At the DFT-r2SCAN level, Ac3CuGeO7 [P63, #173] shows an electronic permittivity of 4.25, a lowest optical vibration at Γ of 65 cm⁻¹, a highest vibration at Γ, with the longitudinal shift of 763 cm⁻¹ and a mean frequency of the polar vibrations of 141 cm⁻¹.

At the DFT-r2SCAN level, Pb3IF5 [P4/nmm] shows an electronic permittivity of 4.15.